Calculated properties

Task: estimate the DFT-PBEsol result for chromium nickel phosphide (Cr3NiP4) (#9).
Answer: DOS near EF (about ±0.4 eV) 0.803 states/eV per atom, spin polarization near EF 1.89 %, maximum atom-resolved spin moment 0.850 μ_B and ΔE relative to the Pm configuration 33.89 meV/atom

Q: What does DFT-r2SCAN give for zirconium titanium ruthenium nitride (Zr2Ti2Ru3N7) (#160) (-1.5% equibiaxial strain in (0001))?
A: The DOS near EF (about ±0.4 eV) is 0.341 states/eV per atom, the strain energy Es is 7.871 meV/atom and the average in-plane stress (σxx + σyy)/2 (tensile > 0) is -7.711 GPa.

Task: estimate the SOGGA result for Ca2Ni6Cu3Ag (Imm2) (+1.5% uniaxial strain along [001]).
Answer: DOS near EF (about ±0.4 eV) 1.012 states/eV per atom, strain energy Es 1.462 meV/atom and axial stress under uniaxial loading (tensile positive) 2.240 GPa

Task: estimate the DFT-PBEsol result for hafnium zirconium niobium nitride (HfZrNb6N8) (#69).
Answer: DOS near EF (about ±0.4 eV) 0.424 states/eV per atom

Task: estimate the DFT-HSE06 result for the Rh-Au-Ni compound Rh4Au2Ni5 (#2) (lattice fixed to that of Co2Rh4Ni5).
Answer: DOS near EF (about ±0.4 eV) 0.373 states/eV per atom, spin polarization near EF -29.49 % and maximum atom-resolved spin moment 1.175 μ_B

Task: estimate the DFT-r2SCAN result for uranium iridium silicide (UIrSi) (#62) (+1.5% equibiaxial strain in (001)).
Answer: DOS near EF (about ±0.4 eV) 0.992 states/eV per atom, spin polarization near EF 31.74 % and maximum atom-resolved spin moment 1.906 μ_B

Task: estimate the DFT-HSE06 result for the Pt-Ni-Ag-Ru compound Pt2Ni2AgRu3 (#1) (remark: doubtful: the average over energy may be far from the value at the Fermi level itself, and can even change the other way).
Answer: DOS near EF (about ±0.4 eV) 0.831 states/eV per atom

Q: What does DFT-r2SCAN give for the La-Ni-Ga compound La2NiGa10 (#139) (+3% equibiaxial strain in (100), other strain components zero)?
A: The DOS near EF (about ±0.4 eV) is 0.260 states/eV per atom and the average in-plane stress (σxx + σyy)/2 (tensile > 0) is 4.536 GPa.

Q: What does HSEsol give for scandium vanadium boride (ScV2B6) (#194)?
A: The DOS near EF (about ±0.4 eV) is 0.214 states/eV per atom.

Task: estimate the WC result for SrPd4O8 (R-3m) (on the lattice of SrNi4O8) (remark: doubtful: the cells may be in different spin or electronic states, so their differences needn't come from the stated change).
Answer: DOS near EF (about ±0.4 eV) 0.723 states/eV per atom

Task: estimate the DFT-PBEsol result for CCr3P (#63) (spin-restricted).
Answer: DOS near EF (about ±0.4 eV) 1.019 states/eV per atom and total energy with respect to the ferromagnetically initialized calculation 0.85 meV per Cr atom

Task: estimate the DFT-r2SCAN result for silver gold gallium antimonide (Ag7AuGa2Sb) (#8).
Answer: DOS near EF (about ±0.4 eV) 0.294 states/eV per atom

Task: estimate the LAK result for C2N3Ti8 (#12).
Answer: DOS near EF (about ±0.4 eV) 0.501 states/eV per atom

Task: estimate the v2-sregTM result for HfSe2Te6Zr3 (#10) (-1.2% equibiaxial strain in (010)).
Answer: DOS near EF (about ±0.4 eV) 0.252 states/eV per atom

Task: estimate the DFT-r2SCAN result for gadolinium cobalt lead silicide (GdCoPbSi2) (#40).
Answer: DOS near EF (about ±0.4 eV) 0.353 states/eV per atom, spin polarization near EF -0.90 % and maximum atom-resolved spin moment 6.795 μ_B

Task: estimate the GFN1-xTB (tight binding) result for magnesium titanium oxide (MgTi2O4) (#63) (+3% equibiaxial strain in (001), other strain components zero).
Answer: DOS near EF (about ±0.4 eV) 1.044 states/eV per atom, strain energy Es 12.48 meV/atom and average in-plane stress (σxx + σyy)/2 (tensile > 0) 6.834 GPa